Task: estimate the DFT-PBEsol result for Nb3ZrN4 [#221] (remark: doubtful).
Answer: DOS near E_F (about ±0.2 eV) 0.478 states/eV per atom

Q: What does DFT-PBEsol give for Co2Pt3PdSi3 [#38] (uniaxially strained by +0.75% along [100])?
A: The net magnetic moment μ is 0.22 μB per atom.